Calculated properties

Ga1 O1 P1 Sr1 (space group P3m1, trigonal); r2SCAN (remark: doubtful: two programs disagree under PBEsol); mean Sr-site bond distance (CN = 3): 2.430 Å